| Crystal | Space group | Case | Functional | Result |
|---|---|---|---|---|
| Mg3Y3Ir2Au | P-62m | (10-10) surface, 19.1 Å film | DFT-r2SCAN | density of states within about 0.2 eV of the Fermi energy 0.580 states/eV per atom |
| VNi5 | - | (110) film, about 9 Å thick ({311} on the underlying cubic axes), with Pd for the outermost Ni | DFT-HSE06 | density of states within about 0.2 eV of the Fermi energy 0.453 states/eV per atom |
| tetragonal TiNbCN | No. 109 | - | DFT-HSE06 | density of states within about 0.2 eV of the Fermi energy 0.265 states/eV per atom |
| TiNiCu2 | - | (010) film, about 8 Å thick (on the ordered crystal's own axes), with Co for the outermost Cu | DFT-PBEsol | density of states within about 0.2 eV of the Fermi energy 0.834 states/eV per atom; spin polarization near the Fermi level -16.44 %; maximum local spin moment 0.615 Bohr magnetons |
| HfTiNbN3 | P3m1 | - | DFT-HSE06 | density of states within about 0.2 eV of the Fermi energy 0.324 states/eV per atom |
| AuIn₃ | - | film with its surfaces parallel to the (100) planes, ca. 10 Å thick, outermost indium exchanged for tin | DFT-PBEsol | density of states within about 0.2 eV of the Fermi energy 0.501 states/eV per atom |
| hexagonal ZrNbAlC(112̄0) surface | No. 187 | t_film = 7.9 Å | DFT-PBEsol | density of states within about 0.2 eV of the Fermi energy 0.567 states/eV per atom |
| orthorhombic La₃Co(100) surface | No. 62 | t_film = 10.4 Å | r2SCAN+SOC | density of states within about 0.2 eV of the Fermi energy 1.184 states/eV per atom |
| TiRhGe | - | film with its surfaces parallel to the (112̄0) planes, film thickness ~9 Å, plane indexed on the ordered lattice, Co replacing the outermost Rh atoms | DFT-r2SCAN | density of states within about 0.2 eV of the Fermi energy 0.576 states/eV per atom; spin polarization near the Fermi level -5.93 %; maximum local spin moment 1.720 Bohr magnetons |
| monoclinic Pd₈ZnIn₂(110) surface | No. 12 | t_film = 7.8 Å | DFT-PBEsol | density of states within about 0.2 eV of the Fermi energy 0.478 states/eV per atom |
| monoclinic CrFeSb₄ | No. 10 | - | DFT-PBEsol | density of states within about 0.2 eV of the Fermi energy 0.385 states/eV per atom; spin polarization near the Fermi level -62.43 %; maximum local spin moment 2.196 Bohr magnetons |
| monoclinic RhPt₂Cu₈(001) surface | No. 12 | t_film = 11.1 Å | DFT-r2SCAN | density of states within about 0.2 eV of the Fermi energy 0.459 states/eV per atom |
| SnNi2Se3 | P-3m1 | (0001) surface, 15.2 Å film | DFT-PBEsol | density of states within about 0.2 eV of the Fermi energy 0.590 states/eV per atom |
| Fe2PtPdNi2 | P4/mmm | (101) surface, 10.2 Å film | DFT-HSE06 | density of states within about 0.2 eV of the Fermi energy 0.412 states/eV per atom; spin polarization near the Fermi level -37.01 % |
| orthorhombic ZrCuGe(001) surface | No. 62 | t_film = 11.0 Å | DFT-HSE06 | density of states within about 0.2 eV of the Fermi energy 0.432 states/eV per atom |
| orthorhombic NiAuSn₂ | No. 59 | - | mTASK | density of states within about 0.2 eV of the Fermi energy 0.377 states/eV per atom |